Calculated properties

- CaBi3O6 [R-3]: r2SCAN meta-GGA difference in reflectivity between polarization directions at a wavelength of 633 nm 6 points, mean interband contribution to Im ε between 800 and 2500 nm 1.1, mean absorption cross section per unit volume of a small sphere in water at wavelengths from 700 to 1350 nm 12.7 μm² per μm³, mean absorption cross section per unit volume of a small sphere in water at wavelengths from 400 to 700 nm 5.5 μm² per μm³
- Sc2SeS2 [Immm]: G0W0 from r²SCAN (with r²SCAN's spin-orbit coupling added) calculated lowest direct G₀W₀ quasiparticle gap including SOC 3.03 eV, calculated energy of the minimum direct gap above Eg in G₀W₀ with SO coupling 0.49 eV
- calcium zirconium sulfide (CaZrS3) [Pnma]: HSE06+D3 calculated minimum direct energy gap 1.18 eV, density ρ 3.67 g/cc, energy above the convex hull of competing phases 11 meV/atom
- Ba2LaGaO5 [P21/c]: r2SCAN meta-GGA shear modulus G 34 GPa, Young's modulus (Y) 89 GPa